Within LDA, the Ti$_{3}$Nb$_{2}$Al$_{2}$(0001) surface in R$\bar{3}$m (20.0 Å film) is found to have an electronic density of states near the Fermi level (within about 0.2 eV) of 1.186 states/eV per atom.
A C-on-O substitution (4-fold site) in Ca$_{2}$Ga$_{2}$O$_{5}$ in Ima2 (1 in 20) was studied in LDA (remark: doubtful: it includes the strain energy of another functional's geometry), where its substitution energy equals 9.10 eV.
Within r²SCAN, a Sr-on-Y substitution (site 2 of 2) in h-yttrium indate (1 in 6) is found to have a total spin magnetic moment of the cell of 1.002 μ_B and a largest on-site spin moment of 0.091 μ_B.
Within HSE06, the MgZrPtPd(110) surface in F$\bar{4}$3m (11.4 Å film) (remark: doubtful) is found to have an electronic density of states near the Fermi level (within about 0.2 eV) of 0.499 states/eV per atom.
Within BLYP, the Pt$_{3}$Ag$_{5}$(110) surface in P4/mmm (4.0 Å film) (remark: doubtful: it includes the strain energy of another functional's geometry) is found to have a specific surface energy of 0.92 J/m².
Within r²SCAN, a neutral Si vacancy in BaCaGa2Si2 in P63/mmc (36-atom cell) is found to have an electronic density of states near the Fermi level (within about 0.4 eV) of 0.400 states/eV per atom.
Within r²SCAN+D3(BJ)-ATM, Ge substituting for As in KLi2As in R-3m (1 in 16) is found to have a theoretical width of the largest electronic gap close to E$_{F}$ of 0.727 eV and a theoretical HOMO-LUMO energy gap ΔE$_{HL}$ of 0.000 eV.
Within r²SCAN, a neutral Cu vacancy (site 3 of 3) in LaNi6Cu6 in C2/m (26-atom cell) is found to have an electronic density of states near the Fermi level (within about 0.4 eV) of 0.834 states/eV per atom.